Computed values

Task: estimate the r2SCAN, intrinsic part, bands filled at 300 K result for Ta3Be2GaC (F-43m, #216).
Answer: σSH (r2SCAN, spin ∥ spin current) 0 ħ/e S/cm and σSH (r2SCAN) -1617 ħ/e S/cm

Task: estimate the r2SCAN, intrinsic part, bands filled at 300 K result for Hf3Si (P4_2/n, #86).
Answer: σSH (r2SCAN, spin ∥ spin current) 55 ħ/e S/cm and σSH (r2SCAN) -100 ħ/e S/cm

Q: What does r2SCAN, intrinsic part, bands filled at 300 K give for Pt2Hg (P-3m1, #164)?
A: The σSH (r2SCAN, spin ∥ spin current) is 295 ħ/e S/cm and the σSH (r2SCAN) is 1399 ħ/e S/cm.

Q: What does r2SCAN, intrinsic part, bands filled at 300 K give for jacutingaite (HgPt2Se3) (remark: two meshes differ by 41)?
A: The σSH (r2SCAN, spin ∥ spin current) is 59 ħ/e S/cm.

Task: estimate the r2SCAN, intrinsic part, bands filled at 300 K result for WRh2 (P2_1/m, #11).
Answer: σSH (r2SCAN, spin ∥ spin current) 282 ħ/e S/cm and σSH (r2SCAN) 249 ħ/e S/cm

Q: What does r2SCAN, intrinsic part, bands filled at 300 K give for W5Mo (Cmmm, #65)?
A: The σSH (r2SCAN, spin ∥ spin current) is 117 ħ/e S/cm and the σSH (r2SCAN) is -854 ħ/e S/cm.

Q: What does r2SCAN, intrinsic part, bands filled at 300 K give for PbBi4Se (P3m1)?
A: The σSH (r2SCAN, spin ∥ spin current) is 409 ħ/e S/cm and the σSH (r2SCAN) is 610 ħ/e S/cm.

Q: What does r2SCAN, intrinsic part, bands filled at 300 K give for Ti3W (P21/m)?
A: The σSH (r2SCAN, spin ∥ spin current) is 238 ħ/e S/cm and the σSH (r2SCAN) is -124 ħ/e S/cm.

Task: estimate the r2SCAN, intrinsic part, bands filled at 300 K result for Ir2B (P6_3/mmc, #194).
Answer: σSH (r2SCAN, spin ∥ spin current) 267 ħ/e S/cm and σSH (r2SCAN) 0 ħ/e S/cm

Task: estimate the r2SCAN, intrinsic part, bands filled at 300 K result for Ti2Re (I4/mmm, #139) (remark: without its moments).
Answer: σSH (r2SCAN, spin ∥ spin current) 19 ħ/e S/cm and σSH (r2SCAN) -90 ħ/e S/cm

Task: estimate the r2SCAN, intrinsic part, bands filled at 300 K result for L10 PtHg (remark: two meshes differ by 24).
Answer: σSH (r2SCAN, spin ∥ spin current) 20 ħ/e S/cm

Task: estimate the r2SCAN, intrinsic part, bands filled at 300 K result for PaN (Fm-3m, #225).
Answer: σSH (r2SCAN, spin ∥ spin current) 0 ħ/e S/cm and σSH (r2SCAN) 73 ħ/e S/cm

Q: What does r2SCAN, intrinsic part, bands filled at 300 K give for Ag4Pd4Au2Po4Te7 (R-3m, #166)?
A: The σSH (r2SCAN, spin ∥ spin current) is 359 ħ/e S/cm and the σSH (r2SCAN) is 719 ħ/e S/cm.

Task: estimate the r2SCAN, intrinsic part, bands filled at 300 K result for Hf2BiN (P6_3/mmc, #194).
Answer: σSH (r2SCAN, spin ∥ spin current) 447 ħ/e S/cm and σSH (r2SCAN) -208 ħ/e S/cm

Task: estimate the r2SCAN, intrinsic part, bands filled at 300 K result for Hf5MoN6 (C2/m, #12).
Answer: σSH (r2SCAN, spin ∥ spin current) 88 ħ/e S/cm and σSH (r2SCAN) -71 ħ/e S/cm

Task: estimate the r2SCAN, intrinsic part, bands filled at 300 K result for PdPtH (P-6m2, #187).
Answer: σSH (r2SCAN, spin ∥ spin current) 417 ħ/e S/cm and σSH (r2SCAN) 1399 ħ/e S/cm

Q: What does r2SCAN, intrinsic part, bands filled at 300 K give for HfTa2C2 (Immm)?
A: The σSH (r2SCAN, spin ∥ spin current) is 280 ħ/e S/cm and the σSH (r2SCAN) is -827 ħ/e S/cm.